Task: estimate the diffusion Monte Carlo on cohesion (with LDA's fixed nodes, against r²SCAN+rVV10) result for γ-barium aluminum pentafluoride (space group P2_1, no. 4).
Answer: DMC correction to the cohesive energy -0.04 eV/atom

Q: What does diffusion Monte Carlo on cohesion (with LDA's fixed nodes, against r²SCAN) give for Al3Si2P3 (space group R3m, no. 160)?
A: The DMC correction to the cohesive energy is -0.04 eV/atom.

Task: estimate the diffusion Monte Carlo on cohesion (with LDA's fixed nodes, against r²SCAN) result for Mg6SeS5 (space group C2/m).
Answer: DMC correction to the cohesive energy -0.03 eV/atom

Q: What does diffusion Monte Carlo on cohesion (with LDA's fixed nodes, against r²SCAN) give for ordered MgTe0.2S0.8 (space group I4/mmm, no. 139)?
A: The DMC correction to the cohesive energy is -0.02 eV/atom.

Task: estimate the diffusion Monte Carlo on cohesion (with LDA's fixed nodes, against r²SCAN) result for beta-KSiH3 (space group Pnma).
Answer: DMC correction to the cohesive energy 0.04 eV/atom

Q: What does diffusion Monte Carlo on cohesion (with LDA's fixed nodes, against r²SCAN+rVV10) give for orthorhombic SiP (space group Cmc21)?
A: The DMC correction to the cohesive energy is -0.18 eV/atom.

Q: What does diffusion Monte Carlo on cohesion (with LDA's fixed nodes, against r²SCAN+rVV10) give for B1 calcium monotelluride?
A: The DMC correction to the cohesive energy is -0.23 eV/atom.

Q: What does diffusion Monte Carlo on cohesion (with LDA's fixed nodes, against r²SCAN) give for K3YF6 (space group P21/c)?
A: The DMC correction to the cohesive energy is 0.00 eV/atom.